Task: estimate the r2SCAN+rVV10 on rev-vdW-DF2 geometries result for an ordered monolayer of the phosphonic acid C4H11O3P (R-PO(OH)2 → RPO3H* + ½ H2, R = butyl) on (0001) face of bare cobalt (3.17 molecules/nm², 1 per cell) (remark: not checked against measurements; uncertain by about 0.2 μB).
Answer: change in the ferromagnetic slab's spin moment on coating 0.5 μB per molecule